Calculated properties

* amorphous In-Ga-Zn oxide (In:Ga:Zn = 10:1:1), 6 Ga atoms, defect-free, quenched sample 1: LAK on r2SCAN geometries (remark: such values missed their lab check; a learned potential made the glass) mean size of the quadrupole coupling C_Q of ⁷¹Ga (over all) 17.0 MHz, mean size of the quadrupole coupling C_Q of ⁷¹Ga (over the 5 bonded to 4 O) 16.0 MHz